compound; space group; system; method; remark; result
K3Ag3As2; R-3m; K vacancy, site 3a at 0 0 0; HSE; -; "transition level above valence band (0/-1) 0.08 eV; transition level below conduction band (0/-1) 1.56 eV"
OII-HfO2; -; Nb at the Hf position; HSE; -; "transition level above valence band (+1/0) 3.52 eV; transition level below conduction band (+1/0) 1.46 eV; transition level above valence band (0/-1) 4.06 eV; transition level below conduction band (0/-1) 0.92 eV"
rhombohedral KNdS2; R-3m; Nd monovacancy; r²SCAN+rVV10 with HSE06 band edges; "further charges may be stable; 4f levels left out"; "transition level above valence band (+3/+1) 0.54 eV; transition level below conduction band (+3/+1) 2.59 eV; transition level above valence band (+1/-2) 1.25 eV; transition level below conduction band (+1/-2) 1.88 eV; transition level above valence band (-2/-3) 1.55 eV; transition level below conduction band (-2/-3) 1.57 eV"
hexagonal Ga2S3; -; S monovacancy, site 6a at 0.0 0.35 0.87; HSE; further charges may be stable; "transition level above valence band (+2/0) 1.03 eV; transition level below conduction band (+2/0) 1.89 eV"
monoclinic La(CN2)Cl; P2_1/m; S at the Cl position; HSE; -; "transition level above valence band (+1/0) 0.89 eV; transition level below conduction band (+1/0) 3.77 eV; transition level above valence band (0/-1) 1.03 eV; transition level below conduction band (0/-1) 3.63 eV"
hexagonal Y3CuGeS7; P6_3; antisite Y on the Cu sublattice; r²SCAN with HSE06 band edges; further charges may be stable; "transition level above valence band (+2/0) 2.24 eV; transition level below conduction band (+2/0) 0.62 eV"
monoclinic HgZn2Te3; Cc; antisite Te on the Hg sublattice; DD-RSH-CAM; -; "transition level above valence band (-1/-2) 1.34 eV; transition level below conduction band (-1/-2) 0.44 eV"
rhombohedral Cd4ZnS5; R3m; Ho at the Cd position, site 3a at 0 0 0; HSE; 4f levels left out; "transition level above valence band (+1/0) 2.17 eV; transition level below conduction band (+1/0) 0.03 eV"